First-principles data

Crystal, Space group, Method, Remark, E_form [eV/atom]
tetragonal Ni2CoSi6, I4/mmm, DFT (PBEsol), doubtful: it includes the strain energy of another functional's geometry, -0.5
orthorhombic Ni2RbK3O4, Amm2, DFT (PBE), -, -1.2